RPBE ΔSCF on r2SCAN+rVV10 geometries gives a Si atom (in C5H15N2Si; bonded to 2 N and C, and to 2 Mo of the surface) of reacted SiMe2(NMe2)2 (split into C5H15N2Si (on Mo) and CH3 (on Mo)) on pristine Mo(110) (coverage 0.89 per nm²) (remark: not checked against measurements; other products may be lower) a core-level Si 2p3/2 binding-energy shift (relative to Si bonded to 2 N and 2 C in gaseous SiMe2(NMe2)2, after adding the adsorbate-free surface's work function) of -1.09 eV.